DFT results

Si [Fd-3m], (210) slab, 18.2 Å slab, with a stepped cut in a cell of 6.66 × 10.18 Å at 103°, for the Si atom 1.04 Å below the outermost atom; r2SCAN meta-GGA; Bader charge: -0.28 e; nearest-neighbor Si-Si distance: 2.281 Å
NiSi [Pnma], (100) slab, MnP-type structure, axes b < a < c, 15.3 Å slab, cut between atomic planes 0.87 Å apart, with Ni outermost on one side and Si on the other, reconstructed in a cell of 5.56 × 6.69 Å, on the side cut with Si outermost, for the Ni atom 1.78 Å below the outermost atom; r2SCAN meta-GGA (remark: r2SCAN probably overstates the clean faces' magnetism); Bader charge: -0.41 e; shortest Ni-Si interatomic distance: 2.266 Å